Calculations on SrPbTi₂O₆ [Fm3̄m, No. 225] with PBE (remark: doubtful: the cell and its end members may not have kept one structure) yield an energy of mixing from SrTiO3 and PbTiO3 in the Pm-3m structure of -0.830 meV/atom.